Computed values

Calculations on interstitial selenium in Cd2Ge2AsP3 in C2 with the study of a defect (r2SCAN, against HSE06's band edges) yield a defect's formation energy in mid-gap, under the growth that favours it of 2.87 eV and an interstitial's formation energy in mid-gap, from its element of 1.75 eV.
With the study of a defect (r2SCAN, against HSE06's band edges, with one trapped carrier's self-interaction removed), we obtain for cadmium substituting for scandium in Sc2S3 in Fddd a defect's formation energy in mid-gap, under the growth that favours it of 1.08 eV.
Calculations on bismuth substituting for tin in BeSnAsP in Cc with the study of a defect (r2SCAN, against HSE06's band edges) yield a defect's formation energy in mid-gap, under the growth that favours it of 1.56 eV.
With the study of a defect (r2SCAN+rVV10, against HSE06's band edges, with one trapped carrier's self-interaction removed), we obtain for thallium substituting for zinc in Cd3ZnTe4 in I-42m a defect's formation energy in mid-gap, under the growth that favours it of 0.64 eV and a defect's formation energy in mid-gap on its cheapest site, under the growth that favours it of 0.64 eV.
With the study of a defect (r2SCAN+rVV10, against HSE06's band edges), we obtain for germanium substituting for selenium in Ag2In2Se3S in C2 a defect's formation energy in mid-gap, under the growth that favours it of 2.84 eV.
With the study of a defect (r2SCAN+rVV10, against HSE06's band edges), we obtain for interstitial hydrogen in Cu2TiSe3 in C2/m a defect's formation energy in mid-gap, under the growth that favours it of 1.69 eV.
Calculations on silver substituting for mercury in MgHgSi2As4 in I-4 with the study of a defect (r2SCAN, against HSE06's band edges, with one trapped carrier's self-interaction removed) yield a defect's formation energy in mid-gap, under the growth that favours it of 0.30 eV and a defect's formation energy in mid-gap on its cheapest site, under the growth that favours it of 0.30 eV.
With the study of a defect (r2SCAN, against HSE06's band edges), we obtain for interstitial silver in Sr2SnO4 in Cmce a defect's formation energy in mid-gap, under the growth that favours it of 2.72 eV and an interstitial's formation energy in mid-gap, from its element of 2.72 eV.
Calculations on interstitial hydrogen in Cu2HgSiTeS3 in Cm with the study of a defect (r2SCAN, against HSE06's band edges) yield a defect's formation energy in mid-gap, under the growth that favours it of 1.41 eV.
With the study of a defect (r2SCAN, against HSE06's band edges, with one trapped carrier's self-interaction removed), we obtain for Li on Zn's site in MgZn3S4 in P-43m a defect's formation energy in mid-gap, under the growth that favours it of -0.03 eV.
Calculations on indium substituting for tantalum in weberite-type La3TaO7 with the study of a defect (r2SCAN, against HSE06's band edges) yield a defect's formation energy in mid-gap, under the growth that favours it of -0.69 eV.
With the study of a defect (r2SCAN, against HSE06's band edges, with one trapped carrier's self-interaction removed), we obtain for thallium substituting for lead in Pb4TiO6 in Cc a defect's formation energy in mid-gap, under the growth that favours it of 0.00 eV.